We ran r2SCAN+rVV10 on the reaction H2S(g) → S(surface) + H2(g) on initially bare W(110), after adsorbing 10.6 S per nm² (0.85 nm² cell) (remark: this method missed its lab check) and found that its mean reaction energy (from zero up to this coverage) is -2.52 eV. When the reaction HBr(g) → HBr(surface, split or whole) on HBr-adsorbed bixbyite Y2O3(111) (4.6 HBr/nm², initially bare) (1.94 nm^2 surface supercell) is calculated with RPBE//r2SCAN+rVV10 (remark: not checked against measurements; a rebuilt layer, which a real surface needn't reach), the mean reaction energy (from zero up to this coverage) is -1.72 eV and the mean reaction energy (from 3.1 per nm² up to this coverage) is -1.09 eV.